With TPSS, we obtain for the B20 RuGe (001) surface (space group P213) (film thickness 4.9 Å) (remark: doubtful: it includes the strain energy of another functional's geometry) a surface energy per unit area of 1.49 J/m^2. Calculations on the (001) surface of Hf2NbN3 (space group Immm) (14.2 Å film) with SevenNet-0 (machine-learned potential) yield a surface energy per unit area of 2.31 J/m^2. Calculations on the (11-20) surface of MgZn3O4 (space group P3m1) (8.0 Å film) with rigid-ion Morse (force field) yield a surface energy per unit area of 1.27 J/m^2. Calculations on the GaInCu2O4 (10-10) surface (space group P-3m1) (film thickness 5.4 Å) with GGA-PBE (remark: doubtful: it includes the strain energy of another functional's geometry) yield a surface energy per unit area of 0.69 J/m^2. Calculations on the PbSnSi4Ge6 (010) surface (space group Cm) (film thickness 12.2 Å) with GGA-PBE (remark: doubtful: it includes the strain energy of another functional's geometry) yield a surface energy per unit area of 0.94 J/m^2. With WC, we obtain for the Hg3Li (0001) surface (space group P63/mmc) (film thickness 4.7 Å) (remark: doubtful: it includes the strain energy of another functional's geometry) a surface energy per unit area of 0.46 J/m^2. Calculations on the NbTaC2 (11-20) surface (space group P-6m2) (film thickness 9.1 Å) with PET-OMat-S (machine-learned potential) yield a surface energy per unit area of 2.26 J/m^2. With DFT-LDA, we obtain for the SnHfO4 (100) surface (space group Cmmm) (film thickness 10.1 Å) a surface energy per unit area of 1.32 J/m^2.